First-principles data

According to DD-r2SCAN, a substitutional S dopant complexed with a substitutional Au dopant in Si (lowest formation energy configuration for each q) has a lowest principal value of the elastic dipole (positive if it expands the crystal) (charge -1, Fermi level at the valence band top) of 0.6 eV, a middle principal value of the elastic dipole (positive if it expands the crystal) (charge -1, Fermi level at the valence band top) of 1.5 eV and a highest principal value of the elastic dipole (positive if it expands the crystal) (charge -1, Fermi level at the valence band top) of 1.5 eV.